Computed values

Calculations on tetragonal intermetallic YBe2Al2 (No. 139) with PBEsol yield a square-wire resistivity ρ (w = 8 nm, T = 300 K) of 27.5 μΩ·cm.

Calculations on tetragonal ZrVSi (zirconium vanadium silicide) (No. 129) with PBEsol yield a square-wire resistivity ρ (w = 8 nm, T = 300 K) of 34.1 μΩ·cm.

Calculations on SrIrSi3 (I4mm) with PBEsol yield a square-wire resistivity ρ (w = 8 nm, T = 300 K) of 35.7 μΩ·cm.

With PBEsol, we obtain for V2TcRu (Fm-3m) a square-wire resistivity ρ (w = 8 nm, T = 300 K) of 44.3 μΩ·cm.

With PBEsol, we obtain for tetragonal BaMg2Ag4Si2 (barium magnesium silver silicide) (No. 123) a square-wire resistivity ρ (w = 8 nm, T = 300 K) of 28.5 μΩ·cm.

Calculations on rock-salt LaO (No. 225) with PBEsol yield a square-wire resistivity ρ (w = 8 nm, T = 300 K) of 24.1 μΩ·cm.

With PBEsol, we obtain for AuCu3-type LaPd3 a square-wire resistivity ρ (w = 8 nm, T = 300 K) of 16.5 μΩ·cm.

Calculations on tetragonal ThMgGe (thorium magnesium germanide) (No. 139) with PBEsol yield a square-wire resistivity ρ (w = 8 nm, T = 300 K) of 32.8 μΩ·cm.

Calculations on L12 TaRh3 (No. 221) with PBEsol yield a square-wire resistivity ρ (w = 8 nm, T = 300 K) of 19.9 μΩ·cm.

Calculations on cubic PaS (protactinium sulfide) (No. 225) with PBEsol yield a square-wire resistivity ρ (w = 8 nm, T = 300 K) of 17.0 μΩ·cm.

Calculations on LiPt2Ga (I4/mmm) with PBEsol yield a square-wire resistivity ρ (w = 8 nm, T = 300 K) of 10.6 μΩ·cm.

Calculations on TaB (Cmcm) with PBEsol yield a square-wire resistivity ρ (w = 8 nm, T = 300 K) of 22.0 μΩ·cm.

Calculations on cubic intermetallic Mg2PdAg (No. 225) with PBEsol yield a square-wire resistivity ρ (w = 8 nm, T = 300 K) of 13.3 μΩ·cm.

With PBEsol, we obtain for hexagonal intermetallic RuIr (No. 187) a square-wire resistivity ρ (w = 8 nm, T = 300 K) of 11.7 μΩ·cm.

Calculations on tetragonal intermetallic HfZnAl2 (No. 123) with PBEsol yield a square-wire resistivity ρ (w = 8 nm, T = 300 K) of 23.1 μΩ·cm.

With PBEsol, we obtain for hexagonal intermetallic ScPt2Ga (No. 194) a square-wire resistivity ρ (w = 8 nm, T = 300 K) of 34.0 μΩ·cm.

Calculations on trigonal BaCeNi2P2 (barium cerium nickel phosphide) (No. 164) with PBEsol yield a square-wire resistivity ρ (w = 8 nm, T = 300 K) of 75.4 μΩ·cm.

Calculations on LiPd2Cu (P4/mmm) with PBEsol yield a square-wire resistivity ρ (w = 8 nm, T = 300 K) of 21.9 μΩ·cm.

With PBEsol, we obtain for tetragonal intermetallic YMgSn (No. 139) a square-wire resistivity ρ (w = 8 nm, T = 300 K) of 37.9 μΩ·cm.

Calculations on cubic intermetallic LiPtIn2 (No. 225) with PBEsol yield a square-wire resistivity ρ (w = 8 nm, T = 300 K) of 23.2 μΩ·cm.

Calculations on rhombohedral La2GeSiTe (No. 160) with PBEsol yield a square-wire resistivity ρ (w = 8 nm, T = 300 K) of 45.7 μΩ·cm.

With PBEsol, we obtain for tetragonal intermetallic Ca3Cd2In (No. 123) a square-wire resistivity ρ (w = 8 nm, T = 300 K) of 23.0 μΩ·cm.

Calculations on hexagonal ThSi2 (thorium silicide) (No. 191) with PBEsol yield a square-wire resistivity ρ (w = 8 nm, T = 300 K) of 23.5 μΩ·cm.

Calculations on orthorhombic Li2PtH2 (lithium platinum hydride) (No. 71) with PBEsol yield a square-wire resistivity ρ (w = 8 nm, T = 300 K) of 11.6 μΩ·cm.

Calculations on tetragonal ScHf2ZrN4 (scandium hafnium zirconium nitride) (No. 123) with PBEsol yield a square-wire resistivity ρ (w = 8 nm, T = 300 K) of 17.1 μΩ·cm.

With PBEsol, we obtain for tetragonal CsAlSi (cesium aluminum silicide) (No. 129) a square-wire resistivity ρ (w = 8 nm, T = 300 K) of 67.7 μΩ·cm.

With PBEsol, we obtain for cubic intermetallic LiRh2Al (No. 225) a square-wire resistivity ρ (w = 8 nm, T = 300 K) of 14.8 μΩ·cm.

Calculations on cubic intermetallic Li2IrAl (No. 216) with PBEsol yield a square-wire resistivity ρ (w = 8 nm, T = 300 K) of 20.8 μΩ·cm.

Calculations on hexagonal intermetallic NaSrHg2Pb2 (No. 187) with PBEsol yield a square-wire resistivity ρ (w = 8 nm, T = 300 K) of 38.9 μΩ·cm.

Calculations on trigonal Mo2C (molybdenum carbide) (No. 162) with PBEsol yield a square-wire resistivity ρ (w = 8 nm, T = 300 K) of 50.3 μΩ·cm.

With PBEsol, we obtain for RbK7ZnSn (P3m1) a square-wire resistivity ρ (w = 8 nm, T = 300 K) of 27.4 μΩ·cm.

Calculations on tetragonal intermetallic Li2AuSn2 (No. 141) with PBEsol yield a square-wire resistivity ρ (w = 8 nm, T = 300 K) of 33.2 μΩ·cm.